Calculations on the $\mathrm{Y_{Nb}}$ defect in B-diniobium pentoxide (space group C2/c) (1 in 8) with SCAN yield a total spin moment per cell of 2 μB and a largest on-site spin moment of 0.612 μB.